Computed values

Crystal	Symmetry	Case	Method	Result
WAlO4	Cmmm	-	PBEsol+U	electronic density of states near the Fermi level (within about 0.4 eV) 0.072 states/eV per atom
InAlSe2	R3m	(11-20) facet, 9.3 Å film	HSE	computed energy gap 1.16 eV